First-principles data

PBE run on GaAl₂PAs₂ (P3m1), neutral interstitial Cu atom, 24-atom simulation cell, with respect to the elemental phases finished: defect formation enthalpy ΔH_f = 1.92 eV
PBEsol run on MgSnP₂ (I4̄2d), neutral missing Mg atom, 32-atom simulation cell, with respect to the elemental phases (remark: doubtful: it includes the strain energy of another functional's geometry) finished: defect formation enthalpy ΔH_f = 4.01 eV
LAK run on zinc indium sulfide (ZnIn₂S₄) (I4₁/amd), neutral missing S atom, 28-atom simulation cell, with respect to the elemental phases (remark: doubtful: it includes the strain energy of another functional's geometry) finished: defect formation enthalpy ΔH_f = 2.91 eV
r2SCAN+rVV10 run on Si₅C₃ (P4̄3m), neutral missing C atom, 32-atom cell, C-rich growth conditions (remark: doubtful: it includes the strain energy of another functional's geometry) finished: defect formation enthalpy ΔH_f = -0.25 eV
SevenNet-l3i5 (machine-learned potential) run on In2GaAlO6 (R3), neutral O vacancy (site 2 of 2), 40-atom cell, from the pure elements finished: defect formation enthalpy ΔH_f = 4.79 eV
PET-OMat-S (machine-learned potential) run on W₃Mn₃C (Fd3̄m), neutral missing Mn atom (12-fold site), 28-atom simulation cell, with respect to the elemental phases finished: defect formation enthalpy ΔH_f = 1.83 eV
r2SCAN run on MoRu (P6̄m2), neutral Mo antisite on the Ru site, 36-atom cell, Mo-rich growth conditions (remark: doubtful: it includes the strain energy of another functional's geometry) finished: defect formation enthalpy ΔH_f = 1.05 eV
PBEsol run on α-thorium disilicide, neutral missing Si atom, 30-atom cell, Th-rich growth conditions finished: defect formation enthalpy ΔH_f = -0.52 eV
MACE-MPA-0 (machine-learned potential) run on Y3InC (Pm-3m), neutral In vacancy, 35-atom cell, from the pure elements finished: defect formation enthalpy ΔH_f = 3.15 eV
PET-MAD-S 1.6 (machine-learned potential) run on AuGa₂ (Fm3̄m), neutral Ga antisite on the Au site, 24-atom cell, Ga-rich growth conditions finished: defect formation enthalpy ΔH_f = 0.15 eV
PBEsol run on ordered Sc₀.₂₅Ga₀.₂₅Al₀.₅N (P3m1), neutral Al antisite on the Ga site, 32-atom simulation cell, with respect to the elemental phases finished: defect formation enthalpy ΔH_f = -1.76 eV
PBE run on CdZn₂S₃ (R3), neutral missing Cd atom (site 1 of 2), 24-atom simulation cell, with respect to the elemental phases finished: defect formation enthalpy ΔH_f = 3.76 eV
PBE+D3 run on ordered RbLiSe₀.₅S₀.₅ (P2₁/m), neutral missing S atom, 24-atom simulation cell, with respect to the elemental phases (remark: doubtful: it includes the strain energy of another functional's geometry) finished: defect formation enthalpy ΔH_f = 5.00 eV
LDA run on In₂GaN₃ (C2/m), neutral missing In atom, +2.25% biaxial strain in the (101̄0) plane (cubic {211}), 24-atom supercell, referenced to the pure elements (remark: doubtful: the cells may differ in a second way, such as a distortion that only some of them made, so their differences needn't come from the stated change) finished: defect formation enthalpy ΔH_f = 3.35 eV
PET-OMat-S (machine-learned potential) run on ordered CoGe₀.₅Si₀.₅ (P2₁), neutral missing Co atom (next to 6 Co, 3 Ge and 4 Si), 32-atom simulation cell, with respect to the elemental phases finished: defect formation enthalpy ΔH_f = 1.09 eV
r2SCAN run on Heusler Ni₂MnIn, neutral missing Mn atom, 32-atom simulation cell, with respect to the elemental phases (remark: doubtful: it includes the strain energy of another functional's geometry) finished: defect formation enthalpy ΔH_f = 1.79 eV
PBEsol run on AlIn₅P₂As₃Sb (P1), neutral missing P atom (next to 4 In), 36-atom simulation cell, with respect to the elemental phases (remark: doubtful: it includes the strain energy of another functional's geometry) finished: defect formation enthalpy ΔH_f = 2.06 eV
r2SCAN run on TiWAl₆ (C2/m), neutral Ti antisite on the Al site (next to 8 Al, 2 Ti and 2 W), 24-atom simulation cell, with respect to the elemental phases finished: defect formation enthalpy ΔH_f = 0.05 eV
PW91 run on ordered AlP₀.₅As₀.₂₅Sb₀.₂₅ (P4̄2m), neutral missing Al atom, 32-atom simulation cell, with respect to the elemental phases (remark: doubtful: it includes the strain energy of another functional's geometry) finished: defect formation enthalpy ΔH_f = 3.52 eV
PBE+D3(BJ) run on Sn3S5Se (P3m1), neutral S vacancy (site 1 of 5), 36-atom cell, from the pure elements (remark: doubtful) finished: defect formation enthalpy ΔH_f = 1.85 eV
WC run on InAl2N3 (Cm), neutral N vacancy (site 3 of 6), 36-atom cell, from the pure elements (remark: doubtful: it includes the strain energy of another functional's geometry) finished: defect formation enthalpy ΔH_f = 4.42 eV
PBEsol run on Ge3C2S2 (P3), neutral C interstitial, 28-atom cell, from the pure elements (remark: doubtful: the cells may differ in a second way, such as a distortion that only some of them made, so their differences needn't come from the stated change) finished: defect formation enthalpy ΔH_f = 0.95 eV
PBEsol run on InGaNAs (R3m), neutral As antisite on the Ga site, 28-atom simulation cell, with respect to the elemental phases finished: defect formation enthalpy ΔH_f = 1.88 eV
PET-OMAD-S (machine-learned potential) run on ordered W₀.₇₅Mo₀.₂₅Te₂ (Pmm2), neutral missing W atom (site 2 of 3), 24-atom simulation cell, with respect to the elemental phases (remark: doubtful: it includes the strain energy of another functional's geometry) finished: defect formation enthalpy ΔH_f = 2.21 eV
PBE run on HgBa₂CuO₄ (P4/mmm), neutral missing O atom (6-fold site), 32-atom simulation cell, with respect to the elemental phases (remark: doubtful: it includes the strain energy of another functional's geometry) finished: defect formation enthalpy ΔH_f = 2.35 eV
PET-MAD-S 1.6 (machine-learned potential) run on Ge2Sn (P-3m1), neutral Ge-on-Sn antisite, 24-atom cell, Sn-rich finished: defect formation enthalpy ΔH_f = -0.42 eV
SCAN run on aluminum antimonide (AlSb) (P3m1), neutral missing Al atom, (0001) biaxial strain ε = +1%, 36-atom cell, Al-rich limit (remark: doubtful: it includes the strain energy of another functional's geometry) finished: defect formation enthalpy ΔH_f = 3.12 eV
PBEsol run on ordered Mg₀.₅Zn₀.₅O (R3̄m), neutral missing O atom (next to 6 Mg), 32-atom simulation cell, with respect to the elemental phases finished: defect formation enthalpy ΔH_f = 6.79 eV
MACE-MPA-0+D3(BJ) (machine-learned potential) run on rutile GeO2 (P42/mnm), neutral Ge vacancy, 24-atom cell, O-rich finished: defect formation enthalpy ΔH_f = 5.48 eV
LDA run on ordered W₀.₅Mo₀.₅SSe (P6̄m2), neutral Mo antisite on the W site, 24-atom simulation cell, with respect to the elemental phases (remark: doubtful: it includes the strain energy of another functional's geometry) finished: defect formation enthalpy ΔH_f = -0.49 eV
SevenNet-l3i5 (machine-learned potential) run on zinc-blende SnC (F-43m), neutral Sn vacancy, 32-atom cell, Sn-rich finished: defect formation enthalpy ΔH_f = 6.22 eV
rev-vdW-DF2 run on BiSb₃Se₃Te₃ (Pm), neutral Se antisite on the Te site (next to 2 Bi and 1 Sb), 40-atom simulation cell, with respect to the elemental phases (remark: doubtful: it includes the strain energy of another functional's geometry) finished: defect formation enthalpy ΔH_f = -0.29 eV